Computed values

At the HSE06@PBE level, a neutral S vacancy (site 2 of 4) in WMo3S8 (Pmm2) (24-atom cell) shows a calculated maximum bandgap in the neighbourhood of the Fermi energy of 0.761 eV and a calculated energy gap between occupied and unoccupied states of 0.761 eV.
At the HSE06 level, O8Sc4Sn (No. 12) shows a calculated maximum bandgap in the neighbourhood of the Fermi energy of 5.172 eV and a calculated energy gap between occupied and unoccupied states of 5.172 eV.
According to HSE06, InN3ScY (No. 164) has a calculated maximum bandgap in the neighbourhood of the Fermi energy of 1.609 eV and a calculated energy gap between occupied and unoccupied states of 1.609 eV.
According to vdW-DF-C09, neutral interstitial fluorine in Ba2O6PbTi (No. 99) (30-atom cell) (remark: doubtful) has a calculated maximum bandgap in the neighbourhood of the Fermi energy of 0.453 eV.